compound	symmetry	case	measured	theory	remark	ΔH_f [eV atom⁻¹]
Ca2TiPbO6	P4/mmm	-	-	TPSS	-	-2.29
YGa2AlN4	R3m	-	-	SevenNet-l3i5 (machine-learned potential)	-	-0.61
BaNi2PbSi	I4mm, tetragonal	-	-	GGA-PBEsol	doubtful: it includes the strain energy of another functional's geometry	-0.31
InCuS	Cmme, orthorhombic	-	-	SevenNet-l3i5 (machine-learned potential)	doubtful: it relaxed to a cell whose proportions differ from the given one's by over 8%	-0.08
ScTaSn2	Pmn21	-	-	PET-OMat-S (machine-learned potential)	-	-0.07
RuNbO4	P2_1/c, monoclinic	-	-	GGA-PBEsol	-	-1.83
LaCuO3	Pm-3m	started as P4/mmm	-	r2SCAN+D4	doubtful: it includes the strain energy of another functional's geometry	-2.33
Sn2WSiO8	R3m, rhombohedral	-	-	GGA-PBEsol	-	-1.81
H4ScNF4	I4/mcm	-	H4ScNF4 (phase not stated): formation enthalpy = -2163 kJ/mol, or -2.242 eV/atom (298 K)	PET-MAD-S 1.6+D3(BJ) (machine-learned potential)	-	-2.25
hafnium germanate	I-4m2, tetragonal	-	-	GGA-PBE	-	-2.51
Sn2CdSeTe2	P3m1, trigonal	-	-	GGA-PBE	-	-0.33
Sn3SeO6	P-1, triclinic	-	-	LDA	doubtful: it includes the strain energy of another functional's geometry	-1.09
HfNbTi2O8	P422, tetragonal	-	-	GGA-PBEsol	-	-3.10
δ′-NbN	P63/mmc	started as NiAs type	NbN (phase not stated): formation enthalpy = -56.2 kcal/mol (298 K)	PW91	doubtful: it includes the strain energy of another functional's geometry	-1.05
dipalladium silicide	P6_3/mmc, hexagonal	-	Pd2Si (P-62m): formation enthalpy = -240 kJ/mol (298 K)	PET-MAD-S 1.6 (machine-learned potential)	-	-0.53
CuAlSSe	R3m, rhombohedral	-	-	PET-MAD-S 1.6 (machine-learned potential)	-	-0.80
GaBiO2Te	I4mm, tetragonal	-	-	MACE-MPA-0 (machine-learned potential)	-	-0.98
In3PAs2	C222	-	-	r²SCAN	-	-0.38
Au2SbAsO8	C2, monoclinic	-	-	PBEsol+D3(BJ)	doubtful: it includes the strain energy of another functional's geometry	-0.60
Sn4S5Se3	Cm	Cm order with 33% unlike pairs	-	PET-OMAD-S (machine-learned potential)	doubtful: it includes the strain energy of another functional's geometry	-0.39
ordered Na0.5Li0.5BO2	I-4, tetragonal	I-4 ordering, 33% unlike pairs	-	LAK	doubtful: it includes the strain energy of another functional's geometry	-2.46
CdI2-type titanium(IV) telluride	-	-	formation enthalpy = -50.9 kcal/mol, or -0.736 eV/atom	LDA	-	-0.74
ZrWSi4	F222, orthorhombic	-	-	GGA-PBE	-	-0.38
ordered Sn0.25Ge0.25Si0.5O2	Cmmm, orthorhombic	-	-	optB88-vdW	doubtful: it includes the strain energy of another functional's geometry	-2.21